DFT results

InGaB₂Sb₄ [Amm2, #38] was studied in GGA-PBEsol, where its shear modulus (Hill average) equals 32.04 GPa, its Young's modulus (Hill average) equals 82.71 GPa, its Poisson's ratio (Hill average) equals 0.291, its Vickers hardness (empirical estimate) equals 4.838 GPa, its longitudinal speed of sound in a polycrystal equals 4.265 km/s and its transverse speed of sound in a polycrystal equals 2.317 km/s. Within PET-OMAD-S (machine-learned potential), sodium magnesium cadmium arsenide (Na₂MgCdAs₂) [P4̄m2, #115] is found to have a shear modulus (Hill average) of 18.83 GPa, a Young's modulus (Hill average) of 47.81 GPa, an elastic constant C11 of 75.30 GPa, an elastic constant C12 of 11.44 GPa, an elastic constant C13 of 18.92 GPa and an elastic constant C33 of 62.30 GPa. Within GGA-PBEsol, In₆PAs₃Sb₂ [P3m1, #156] is found to have a shear modulus (Hill average) of 22.92 GPa, a Young's modulus (Hill average) of 59.83 GPa, an elastic constant C11 of 82.77 GPa, an elastic constant C12 of 39.55 GPa, an elastic constant C13 of 28.80 GPa and an elastic constant C33 of 101.5 GPa. Within GGA-PBEsol, Zn₃PI₃ [Pm, #6] is found to have a shear modulus (Hill average) of 15.58 GPa, a Young's modulus (Hill average) of 39.61 GPa, a Poisson's ratio (Hill average) of 0.271, a longitudinal speed of sound in a polycrystal of 3.154 km/s and a transverse speed of sound in a polycrystal of 1.769 km/s. TaNbW₆ intermetallic [Cmmm, #65] was studied in PET-OMat-S (machine-learned potential), where its shear modulus (Hill average) equals 104.6 GPa, its Young's modulus (Hill average) equals 277.3 GPa, its Poisson's ratio (Hill average) equals 0.326, its longitudinal speed of sound in a polycrystal equals 4.849 km/s, its transverse speed of sound in a polycrystal equals 2.466 km/s and its elastic Debye temperature equals 322.4 K. Within PET-OMAD-S (machine-learned potential), Ta₄V₃ intermetallic [P6/mmm, #191] is found to have a shear modulus (Hill average) of 54.75 GPa, a Young's modulus (Hill average) of 149.0 GPa, an elastic constant C11 of 242.9 GPa, an elastic constant C12 of 142.5 GPa, an elastic constant C13 of 135.5 GPa and an elastic constant C33 of 295.2 GPa. In4BiP3 [P-43m] was studied in r²SCAN, where its shear modulus (Hill average) equals 27.54 GPa, its Young's modulus (Hill average) equals 71.11 GPa, its highest zone-centre vibration of the computed cell equals 290.6 cm⁻¹, its energy of mixing from InP and InBi in the F-43m structure equals 74.18 meV/atom, its Poisson's ratio (Hill average) equals 0.291 and its longitudinal speed of sound in a polycrystal equals 4.111 km/s. Within PET-OMAD-S (machine-learned potential), half-Heusler ZrPtSn is found to have a shear modulus (Hill average) of 60.97 GPa, a Young's modulus (Hill average) of 158.6 GPa, an elastic constant C11 of 202.8 GPa, an elastic constant C12 of 97.19 GPa, an elastic constant C44 of 67.14 GPa and a Poisson's ratio (Hill average) of 0.300.